Calculations on the point defect V$_{\mathrm{K}}$ in potassium lithium niobium oxide KLi$_{4}$NbO$_{5}$ [P$\bar{1}$, #2] with r²SCAN with HSE06 band edges (remark: further charges may be stable) yield an emission linewidth at room temperature for electron capture by the 0 charge state of 0.78 eV.
Calculations on the point defect H$_{\mathrm{i}}$ in leiteite ZnAs$_{2}$O$_{4}$ (at the defect's most favorable μ limit) with r²SCAN+rVV10 with HSE06 band edges (remark: further charges may be stable) yield an energy of defect formation with the Fermi level at the gap centre of 1.01 eV.